Simulation summary

Mg3Hg2Se3Te2 in #8 was studied in PET-OMat-S (machine-learned potential), where its formation energy equals -0.73 eV/atom.

Sc6BiAs2Se3 in #12 was studied in DFT-HSE06, where its lowest optical phonon at the zone centre (negative if imaginary) equals 62.03 cm⁻¹.

In4Al2NSbAs4 in #6 was studied in DFT-HSE06, where its formation energy equals -0.21 eV/atom.

Within vdW-DF3-opt1, H5NBr2 in #44 (remark: without LO-TO splitting) is found to have a highest zone-center phonon frequency of 3160 cm-1.